Computed values

## Mo6C2AsP (Amm2)
DFT-LDA results
remark: doubtful: it includes the strain energy of another functional's geometry
formation energy: -0.19 eV per atom

## LiNbO3-type magnesium titanate (112̄0) surface (R3c), film 7.6 angstroms in thickness
HISS results
theoretical band gap: 5.56 eV
lab value: bulk MgTiO3 (R-3): band gap = 3.7 eV (298 K)

## ordered HfS₁.₆Se₀.₄, neutral Se_{S} center (site 2 of 4) in a sheet, supercell size: 30 atoms
HSE results
theoretical widest gap near the Fermi level: 1.799 eV
theoretical gap between filled and empty levels: 1.799 eV

## Mn2Pt9Sn (P4/mmm), V substituting for Mn, 1 in 4
PBEsol+DMFT results
largest lasting moment of a d shell in the paramagnet: 4.031 μB
largest instantaneous moment of a d shell: 4.121 μB

## LuSeO3Cl (Pnma), (010) surface, 6.8 Å film
HSE results
ionization potential: 8.29 eV

## CaSn₂Bi₂ (Cmcm), neutral v_{Bi} center (next to 4 Bi, 4 Ca and 4 Sn), supercell size: 30 atoms
MS-B86bl results
density of states within about 0.4 eV of the Fermi level: 0.483 states/eV per atom

## Ta₃NbC (P1̄), neutral v_{Ta} center (site 2 of 3), vs. pure elements, 30 atoms/cell
vdW-DF3-opt2 results
remark: doubtful: it includes the strain energy of another functional's geometry
formation energy: 4.28 eV

## BaCuSn (C2/m), (010) surface, 4.4 Å film
r²SCAN results
work function: 2.40 eV

## CdCo2F6 (P-31m), (10-10) surface, 9.0 Å film
r²SCAN results
surface energy: 0.84 J/m²

## HfNiSi₂ (P4/nmm), Fe_{Ni} center, 1 out of 8
HSE results
density of states within about 0.4 eV of the Fermi level: 0.388 states/eV per atom

## InGaAl2P4 (P-4m2), Cd substituting for Al (site 3 of 3), 1 in 8
r²SCAN results
lattice constant a: 3.937 Å
lattice constant c: 22.66 Å
mean distance from the doped site to its 4 nearest neighbours: 2.540 Å
change in volume per atom: 1.282 %

## K₃YCl₆ (R3̄), Se_{Cl} center, 1 out of 24
DD-PBE0 results
theoretical gap between filled and empty levels: 4.096 eV
net spin moment of the cell: 1 μB
largest spin moment on one atom: 0.533 μB

## Ag₂SnSe₃ (Imm2)
GGA-PBEsol results
volume: 27.0 Å³ per atom

## Sr2AuAl (R3m), neutral Al-on-Au antisite, 52-atom cell, from the pure elements
SevenNet-l3i5 (machine-learned potential) results
formation energy: 1.12 eV

## FeCo3Ni12 (Amm2)
HISS results
remark: doubtful: the run may have ended in a false, metastable or unconverged electronic or spin state
density of states within about 0.4 eV of the Fermi level: 0.216 states/eV per atom
spin polarisation near the Fermi level: -11.55 %

## Ba₈Rh₃Ag (R3̄m), neutral v_{Rh} center, supercell size: 24 atoms
BEEF-vdW results
density of states within about 0.4 eV of the Fermi level: 0.714 states/eV per atom

## TiTaNbIr (F-43m), (110) surface, 13.4 Å film
GGA-PBEsol results
theoretical band gap: 0.00 eV

## Sc₅HfN₆ (010) surface (C2/m), film 4.7 angstroms in thickness
BEEF-vdW results
work function: 3.10 eV

## InGa₂AlS₆ (001) surface (C2/c), film 9.3 angstroms in thickness
SCAN+rVV10 results
remark: doubtful: it includes the strain energy of another functional's geometry
surface energy: 0.63 J/m²

## TmAl₃ (111) surface (Pm3̄m), film 7.2 angstroms in thickness
GGA-PBEsol results
net magnetic moment: 0.35 μB per atom

## W2Ir9Ni (P4/mmm)
HSE results
density of states within about 0.4 eV of the Fermi level: 0.444 states/eV per atom

## ScRh₂Si₂ (I4/mmm), Ni_{Rh} center, 1 out of 10
GGA-PBEsol results
density of states within about 0.4 eV of the Fermi level: 0.464 states/eV per atom

## ZrSn₂PtSe₈ (C2), 2D slab, 2-layer
rVV10 results
ionization potential: 5.98 eV

## Bi₃AsTe₃ (010) surface (P2₁/m), film 4.3 angstroms in thickness
HSE results
ionization potential: 5.03 eV

## ordered InTe₀.₅Se₀.₅ (Cm), 2D slab, 4-layer
rVV10 results
mean electron effective mass: 0.25 electron masses

## LaAgOSe (100) surface (P4/nmm), film 4.1 angstroms in thickness
HSE results
theoretical band gap: 2.01 eV

## Cr₃MoFe₁₆Rh₄ (P4̄3m)
GGA-PBEsol results
remark: doubtful
net magnetic moment: 0.92 μB per atom

## Sc4SnN2S (P-6m2), neutral N-on-S antisite, 32-atom cell, from the pure elements
PET-OMAD-S (machine-learned potential) results
formation energy: 1.51 eV

## Ti2NbIn (Fm-3m), Pb substituting for In, 1 in 8
HSE results
substitution energy: 0.18 eV

## Rb₄Au₂O (C2/m)
GGA-PBEsol results
mean electron effective mass: 0.61 electron masses

## NbW₄Mo (C2/m)
GGA-PBEsol results
density of states within about 0.4 eV of the Fermi level: 0.450 states/eV per atom

## perovskite calcium ruthenium trioxide (001) surface, film 5.3 angstroms in thickness
r²SCAN results
mean distance to the nearest neighbour: 1.991 Å
distance between the film's outermost nuclei: 4.498 Å
shortest distance between two atoms: 1.846 Å